{"formula": "clean Ru(0001) vs. a-Si₃N₄ bearing 4.3 NH₂/nm² and 4.3 NH/nm²", "case": "initial uptake of bis(ethylcyclopentadienyl)ruthenium after the inhibitor benzaldehyde (100 Pa; a layer with a one-molecule gap in each cell wherever it stays), precursor supplied at 10 Pa", "xc": "transition-state theory on r2SCAN+rVV10 (no better than guessing on published processes)", "remark": "this method missed its lab check on sticking probabilities; first steps on ideal surfaces, not a film's selectivity; one patch of a glass that a learned potential made; the slab has a lower form; this approach missed its lab check on selectivity; uptake on Ru(0001) may be too high; uptake on Si3N4 is rough", "log10 of the ratio of the uptake rate on Ru(0001) to that on Si₃N₄ at 150 °C": 24.2, "log10 of the ratio of the uptake rate on Ru(0001) to that on Si₃N₄ at 250 °C": 20.6, "log10 of the ratio of the uptake rate on Ru(0001) to that on Si₃N₄ at 350 °C": 18.1}